Compound; System; Method; Remark; Result
tetragonal MoSi2(110) ∥ Ti(0001) coincidence interface with Sb on an Si site; solute coverage 1 atom per 0.71 nm², 4:9 coincidence cell, 0.1° rotation, Ti strained 2.8% and 2.5%; RPBE; "not checked against measurements; an idealized interface, with no sites tried inside the Ti; a lower structure may exist; a lower, rearranged form isn't counted"; ΔE_seg for the lowest-energy segregation site, bulk MoSi2 substitutional reference (negative = attractive) -0.85 eV
tetragonal MoSi2(110) ∥ Ru(0001) coincidence interface with Al on an Mo site; solute coverage 1 atom per 1.24 nm², 7:19 coincidence cell, 4.2° rotation, Ru strained 1.6% and 1.3%; r2SCAN meta-GGA; "not checked against measurements; an idealized interface, with no sites tried inside the Ru; a lower structure may exist; a lower, rearranged form isn't counted"; ΔE_seg for the lowest-energy segregation site, bulk MoSi2 substitutional reference (negative = attractive) -2.40 eV
S substituting for Si at the (114)[1-10] symmetric tilt grain boundary in C11b MoSi2; substituting on the most open Si site, one solute atom per 0.81 nm²; r2SCAN meta-GGA; not checked against measurements; segregation energy relative to a substitutional site in bulk MoSi2 (negative = favorable segregation) -1.19 eV
Al substituting for Si at the coincidence interface of tetragonal MoSi2(110) with Si-terminated 3C-SiC(111); 0.71 nm² of interface per solute atom, surface cell ratio 4:9, relative rotation 0.1°, residual SiC strain -2% / -2.3%; r2SCAN meta-GGA; "not checked against measurements; an idealized interface, with no sites tried inside the SiC"; ΔE_seg for the lowest-energy segregation site, bulk MoSi2 substitutional reference (negative = attractive) -0.02 eV
S substituting for Si at the coincidence interface of tetragonal MoSi2(110) with O-terminated α-quartz SiO2(0001); one solute atom per 1.59 nm², matched at 9:7 surface cells, rotated by 19°, SiO2 strained by 4.4% and 4%; r2SCAN meta-GGA; "not checked against measurements; an idealized interface, with no sites tried inside the SiO2; the partner has distorted"; ΔE_seg for the lowest-energy segregation site, bulk MoSi2 substitutional reference (negative = attractive) -2.45 eV